First-principles data

We ran rev-vdW-DF2 on SiHN(CH₃)₂ on Si-terminated TaSi₂(101̄2) (remark: this method missed its lab check) and found that its formation energy w.r.t. CH₄(g) + NH₃(g) + SiH₄(g) + H₂(g) is 0.19 eV.
When cyclo[CH₂CH₂CH₂CH₂CH] on Si-terminated tetragonal MoSi₂(112) is calculated with RPBE//rev-vdW-DF2 (remark: the same calculation in rev-vdW-DF2 missed its lab check), the energy of formation from CH₄(g) and H₂(g) is 4.14 eV.
We ran RPBE//rev-vdW-DF2 on Rh(CH₃C(CH₂)CH₃)(PF₃)₂ on the mixed Al/Rh termination of RhAl(110) (remark: the same calculation in rev-vdW-DF2 missed its lab check; a bond is so stretched that an adsorbate may be little more than its pieces; some starts fell apart, so it may be short-lived) and found that its formation energy (reference states: Rh(s), CH₄(g), HF(g), PH₃(g), H₂(g)) is 0.52 eV.
When SiFCH3 adsorbed on Si-terminated CoSi2(111) is calculated with optB88-vdW//rev-vdW-DF2 (remark: the same calculation in rev-vdW-DF2 missed its lab check), the formation energy w.r.t. CH₄(g) + SiH₄(g) + HF(g) + H₂(g) is -1.77 eV.
We ran rev-vdW-DF2 on cyclo[CH2CH2CHCHCH] adsorbed on Si-terminated C49-TiSi2(021) (axes a < c < b) (remark: this method missed its lab check) and found that its energy of formation from CH₄(g) and H₂(g) is 4.32 eV.
When (N₂)_i in amorphous In–Ga–Zn–O (In:Ga:Zn = 2:2:1) (adjacent to a void, where the charge 0 state is an N₂ molecule with no metal bound to either N, Fermi energy at the conduction band edge, relative to gaseous N₂) is calculated with hybrid DFT (HSE06) (remark: a learned potential made the glass; not checked against measurements; without dispersion; one site in one model), the energy required to form the defect in charge state 0 is 1.54 eV.
We ran DFT (r2SCAN) on interstitial H near the interface of Si₃N₄ with Al₀.₂₅Ga₀.₇₅N of either polarity (3.6 Å into the Al0.25Ga0.75N from interface 1, the metal face, (0001), of Al0.25Ga0.75N against Si3N4, bonded to 1 N at charge +1, bonded to 1 Al + 2 Ga at charge -1, Fermi level at the VBM of Al0.25Ga0.75N, against H2 molecules) (remark: one site in one model; not checked against measurements) and found that its formation energy of the +1 charge state is -0.36 eV.
We ran optB88-vdW//rev-vdW-DF2 on ScCp adsorbed on Al/Sc-terminated Al3Sc(111) (remark: the same calculation in rev-vdW-DF2 missed its lab check) and found that its formation energy relative to Sc(s), CH₄(g) and H₂(g) is 3.52 eV.